compound, method, remark, activation energy for migration of the Ge–vacancy pair on Ru sites along [0001] [eV], activation energy for migration of the Ge–vacancy pair on Ru sites along [4-510] [eV], migration energy of the Ge interstitial or interstitialcy along [0001] [eV]
Ge diffusion along the Σ7 (21-30)[0001] symmetric tilt grain boundary in hcp Ru, RPBE, the same calculation in r2SCAN missed its lab check, 2.03, 2.46, 0.92